crystal, space group, system, functional, remark, calculated bandgap energy [eV], measured
HfFeIrIn, F-43m, +1.2% biaxial strain in the (110) plane, HSE06, doubtful, 0.7, -
Mg2Al2S3Te2, P-3m1, (0001) plane strained biaxially by -2.4%, r²SCAN+D3(BJ), -, 2.4, -
Mg2Pb3S3Se2, R-3m, -, MGGAC, -, 1.0, -
LaTiN2, P4/mmm, -, PBEsol, -, 0.0, -
TiNbNi2Zn2, P-3m1, +2% uniaxial strain along [1-100], HSE06, -, 0.0, -
B19 MoIr, Pmma, -, HSEsol+SOC, -, 0.0, "band gap = 0 eV (a metal, no gap)"
KMgRhH6, F-43m, -, HSE06, -, 4.2, -
NbRu2In, Fm-3m, on the lattice of HfRu2In, HISS, doubtful, 0.7, -